According to rev-vdW-DF2, S substituting for Se in a sheet of MgPSe3 (1 in 24) has a CBM depth below vacuum of 3.97 eV.

According to DFT (PBEsol), an ultrathin sheet of BaPb2C2O6F2 (space group R-3m) (3-layer stack) has a CBM depth below vacuum of 1.31 eV.

According to WC, the MgPb2SnSe4 (010) surface (space group C2/m) (4.2 Å thick film) has a theoretical direct gap Eg,dir of 1.896 eV.

According to HSE06+D3(BJ), a sheet of Ta2BSe2 (space group R-3m) (3 layers) has a theoretical electronic band gap of 0.00 eV.

At the DFT (PBEsol) level, the D019 Fe3Ga (10-10) surface (space group P6_3/mmc) (8.8 Å thick film) shows a magnetization M of 1.56 Bohr magnetons per atom.

According to DFT (PBEsol), a neutral Cu vacancy in Ag3Cu2 (space group R-3m) (35-atom simulation cell, Ag-rich chemical potentials) has a defect formation enthalpy ΔHf of 1.26 eV.

According to rVV10, Zn incorporated on the Ga sublattice in GaAlTe2 (space group P-6m2) (1-in-8 replacement) (remark: doubtful) has a total spin moment ms of the cell of 0.474 Bohr magnetons and a largest local spin magnetic moment μ_spin of 0.022 Bohr magnetons.

According to r2SCAN meta-GGA, Sn incorporated on the Ni sublattice (site 1 of 2) in BaNi4O8 (space group R-3m) (1-in-8 replacement) has a total spin moment ms of the cell of 3.999 Bohr magnetons and a largest local spin magnetic moment μ_spin of 0.850 Bohr magnetons.

According to DFT (PBEsol), Al incorporated on the Ge sublattice in Ni7GeSb2P2 (space group I4/mmm) (1-in-4 replacement) (remark: doubtful: it relaxed to a cell whose proportions differ from the given one's by over 8%) has a near-Fermi-level density of states (DOS, window half-width ≈ 0.4 eV) of 0.408 states/eV per atom.

At the sX-LDA level, a sheet of CuAsO2 (space group P-1) (1 layer) shows a CBM depth below vacuum of 2.66 eV.

At the SG4 level, the RuOsTe4 (110) surface (space group P2/m) (6.4 Å thick film) (remark: doubtful: it includes the strain energy of another functional's geometry) shows a surface energy γ of 0.84 J m⁻².

At the r2SCAN meta-GGA level, a neutral Eu vacancy in EuAgP (space group P6_3/mmc) (calculated in a cell of 24 atoms) (remark: doubtful) shows a near-Fermi-level density of states (DOS, window half-width ≈ 0.4 eV) of 2.073 states/eV per atom.

According to optPBE-vdW, PbGe5Se6 (space group P-62m) (remark: doubtful: it includes the strain energy of another functional's geometry) has an E_form of -0.14 eV/atom.

At the r2SCAN meta-GGA level, the Zr5Fe4Co (110) surface (space group P4/mmm) (8.8 Å thick film) shows a magnetization M of 0.47 Bohr magnetons per atom.

At the HISS level, the (010) surface of CdHg2Zn2Se5 (space group Imm2) (6.3 Å film) (remark: doubtful: it includes the strain energy of another functional's geometry) shows a surface energy γ of 0.33 J m⁻².

At the DFT-LDA level, Sb substituting for Te in W3MoSe6Te2 (space group Pmm2) (1 in 4) (remark: doubtful: it includes the strain energy of another functional's geometry) shows a substitution energy E_sub of 1.27 eV.